DFT results

Compound & Symmetry & Method & K0 [GPa] \\
\hline
Sc4SnO2Se & P-6m2 & MACE-MPA-0 (machine-learned potential) & 97 \\